DFT results

adsorbed SiCl$_4$ on the mixed Co/Si-terminated (100) surface of CoSi with an ethylcyclopentadienyl (EtCp) precoverage of 1.9 per nm², 1.56 nm² of surface per periodic cell
functional: rev-vdW-DF2
remark: this method missed its lab check on clean surfaces
adsorption energy E$_{ads}$ (negative = bound): -0.53 eV

HCOOH adsorbed on Ru(0001) precovered with 1.3 dmbd per nm², 1.59 nm² cell, dmbd: 2,3-dimethylbutadiene
functional: RPBE//rev-vdW-DF2
remark: the same calculation in rev-vdW-DF2 missed its lab check on clean surfaces
adsorption energy E$_{ads}$ (negative = bound): -0.14 eV

Si$_2$Cl$_6$ adsorbed on the hydroxylated (010) surface of β-Ga$_2$O$_3$ bearing 5.8 terminal OH/nm² and 5.8 bridging OH/nm², undissociated, 0.73 molecules/nm²
functional: HSE06-D3//r2SCAN+rVV10
remark: not checked against measurements; partly dissociated, with a bond stretched by over 18%; at best metastable, as a reacted form is lower in r2SCAN+rVV10; a bond of the surface opens
adsorption energy (negative if bound): -1.37 eV

Ni(CO)$_4$* on Ni/Si-terminated NiSi(111) precovered with 7.8 Ni*/nm², 1.16 nm² of surface per periodic cell
functional: r2SCAN+rVV10//rev-vdW-DF2
remark: the same calculation in rev-vdW-DF2 missed its lab check on clean surfaces; an adsorbed state may be short-lived; it may split as it lands
adsorption energy E$_{ads}$ (negative = bound): -3.18 eV

Ir(acac)(CO)2 adsorbed on Ir(211) precovered with 4.4 Al per nm², 1.82 nm² cell, acac: acetylacetonate
functional: r2SCAN+rVV10//rev-vdW-DF2
remark: the same calculation in rev-vdW-DF2 missed its lab check on clean surfaces; an adsorbed state may be short-lived
adsorption energy E$_{ads}$ (negative = bound): -4.59 eV
change in E$_{ads}$ with respect to the pristine surface (positive = less strongly bound): 0.51 eV

CH3F adsorbed on Al/Ru-terminated RuAl(110)
functional: r2SCAN+rVV10//rev-vdW-DF2
remark: the same calculation in rev-vdW-DF2 missed its lab check; the slab's lower magnetic state isn't used
adsorption energy E$_{ads}$ (negative = bound): -0.38 eV
formation energy taking CH$_4$(g), HF(g) and H$_2$(g) as reference states: 0.82 eV

MoCl$_5$ on a hydroxylated hexagonal La$_2$O$_3$(0001) slab with 10.0 surface OH per nm², undissociated, 0.83 molecules/nm²
functional: rev-vdW-DF2//r2SCAN+rVV10
remark: not checked against measurements; one of several forms of this termination; the surface is metastable, as it has a lower form; a bond of the surface opens
adsorption energy (negative if bound): -3.99 eV

Pt(MeCp)Me3 adsorbed on 4H-SiC(0001), with one H on each top Si atom, undissociated, 1.02 molecules/nm²
functional: r2SCAN+rVV10
remark: not checked against measurements
adsorption energy (negative if bound): -0.45 eV

SiF$_4$ on a suspended single layer of WS$_2$, undissociated, 0.72 molecules/nm²
functional: r2SCAN+rVV10
remark: not checked against measurements
adsorption energy (negative if bound): -0.25 eV

Ru(CO)4 adsorbed on Ru/Si-terminated CsCl-type RuSi(110) precovered with 14.4 Si per nm², 0.97 nm² cell
functional: r2SCAN+rVV10//rev-vdW-DF2
remark: the same calculation in rev-vdW-DF2 missed its lab check on clean surfaces; an adsorbed state may be short-lived
adsorption energy E$_{ads}$ (negative = bound): -2.42 eV

WO$_2$Cl$_2$ on the Si-terminated tetragonal WSi$_2$(112) surface at an initial W coverage of 18.5 atoms/nm², 1.24 nm² of surface per periodic cell
functional: RPBE//rev-vdW-DF2
remark: the same calculation in rev-vdW-DF2 missed its lab check on clean surfaces; the surface itself rearranges; an adsorbed state may be short-lived; it may split as it lands; the layer is metastable
adsorption energy E$_{ads}$ (negative = bound): -6.25 eV

SiMe3(NMe2) adsorbed on AlN(0001), with three F for every four top Al atoms, undissociated, 1.00 molecules/nm²
functional: r2SCAN+rVV10
remark: not checked against measurements; the slab has an unscreened polarization field; a bond of the surface opens
adsorption energy (negative if bound): -2.40 eV

H2O2 adsorbed on Mo(110) precovered with 12.5 CO per nm², 1.12 nm² cell
functional: rev-vdW-DF2
remark: this method missed its lab check on clean surfaces
adsorption energy E$_{ads}$ (negative = bound): -0.58 eV

atomic I adsorbed on Ni-terminated δ-Ni2Si(100) (axes b < a < c) precovered with 22.9 Ni per nm², 1.05 nm² of surface per periodic cell
functional: optB88-vdW//rev-vdW-DF2
remark: the same calculation in rev-vdW-DF2 missed its lab check on clean surfaces
adsorption energy E$_{ads}$ (negative = bound): -3.24 eV
change in E$_{ads}$ with respect to the pristine surface (positive = less strongly bound): -0.18 eV

SiH$_2$Cl$_2$ adsorbed on the Si-terminated CoSi$_2$(111) surface pre-covered by 9.0 Cl nm⁻², 1.12 nm² of surface per periodic cell
functional: optB88-vdW//rev-vdW-DF2
remark: the same calculation in rev-vdW-DF2 missed its lab check on clean surfaces; the surface itself rearranges; may include a further rebuilding of the surface
adsorption energy E$_{ads}$ (negative = bound): -0.38 eV
change in E$_{ads}$ with respect to the pristine surface (positive = less strongly bound): 0.06 eV

BCl$_3$ adsorbed on InP(100)-(2×2), ending in P dimers with one H each, undissociated, 0.72 molecules/nm²
functional: r2SCAN+rVV10
remark: not checked against measurements
adsorption energy (negative if bound): -1.12 eV